Simulation summary

α-cristobalite SiO2(101) with 4.9 single silanols per nm², reaction O-SiH2I* + O3 → O-SiHI(OOOH)* (oxidant's insertion; following O-H* + SiH2I2 → O-SiH2I* + HI; the grafted Si is bonded to one O of the surface), 1.63 nm² cell; rev-vdW-DF2//r2SCAN+rVV10 (remark: not checked against measurements; its electronic state is in doubt; one determinant describes ozone poorly); ΔE‡ (from the adsorbed state) 0.34 eV; apparent activation energy (TS relative to the separated reactants) -0.06 eV; reverse reaction barrier 3.39 eV; energetic span of the reaction path (largest rise from any state to a later one) 0.34 eV
clean (110) surface of GaAs, Cl atom (bonded to Hf, and to Ga of the surface; one of 2 alike) of intact adsorbed HfCl4, surface coverage 0.74 nm⁻²; PBEsol ΔSCF on r2SCAN+rVV10 geometries (remark: not checked against measurements); Cl 2p3/2 binding energy shift relative to Cl bonded to Hf in gas-phase HfCl4 -2.17 eV